{"formula": "RuCaO4", "sg": "I41/amd", "case": "Na_Ca center, 1 out of 6", "xc": "r2SCAN+rVV10", "remark": "doubtful", "total magnetization of the cell [μB]": 0.021, "maximum site-projected spin moment [μB]": 0.872}
{"formula": "ZrS2", "sg": "P63mc", "case": "As_S center (site 1 of 2), 1 out of 16", "xc": "TASK", "remark": "doubtful", "total magnetization of the cell [μB]": 0.999}
{"formula": "VScF6", "sg": "Fm-3m", "case": "neutral Sc_i center, supercell size: 32 atoms", "xc": "DFT-r2SCAN", "total magnetization of the cell [μB]": 11, "maximum site-projected spin moment [μB]": 2.124}
{"formula": "Mn3Rb2S4", "sg": "C2/m", "case": "neutral Rb_i center, supercell size: 36 atoms", "xc": "mBEEF", "remark": "not the ground state", "total magnetization of the cell [μB]": 59, "maximum site-projected spin moment [μB]": 4.388}